{"formula": "Cu2BaO2", "sg": "I41/amd, No. 141", "xc": "r2SCAN+rVV10", "density [g/cm³]": 6.08, "energy above competing phases [meV/atom]": 7, "cohesive energy [eV/atom]": 4.76}
{"formula": "SnGaKO4", "sg": "Pmc21, No. 26", "xc": "r2SCAN", "density [g/cm³]": 5.75, "energy above competing phases [meV/atom]": 74, "cohesive energy [eV/atom]": 4.51}
{"formula": "Mn2Li7O6F3", "sg": "P-31m, No. 162", "xc": "r2SCAN+U", "density [g/cm³]": 3.53, "energy above competing phases [meV/atom]": 1}
{"formula": "Mn3As2", "sg": "Pn-3m", "xc": "r2SCAN+rVV10", "density [g/cm³]": 5.25, "energy above competing phases [meV/atom]": 103, "cohesive energy [eV/atom]": 3.61}
{"formula": "PtPrSb", "sg": "P63mc, No. 186", "xc": "r2SCAN", "density [g/cm³]": 10.22, "energy above competing phases [meV/atom]": 15, "states at Fermi level [per eV per atom]": 0.25}
{"formula": "LaY2SnPo2", "sg": "P-3m1", "xc": "r2SCAN+rVV10", "density [g/cm³]": 7.22, "energy above competing phases [meV/atom]": 14, "cohesive energy [eV/atom]": 4.79, "states at Fermi level [per eV per atom]": 0.36}
{"formula": "Al5Ca7Si5H3", "sg": "P-6m2, No. 187", "xc": "r2SCAN", "density [g/cm³]": 2.22, "cohesive energy [eV/atom]": 3.59, "states at Fermi level [per eV per atom]": 0.338}
{"formula": "BiZnCaSrAs", "sg": "Cmc21, No. 36", "xc": "r2SCAN", "density [g/cm³]": 5.58, "energy above competing phases [meV/atom]": 23, "cohesive energy [eV/atom]": 3.09}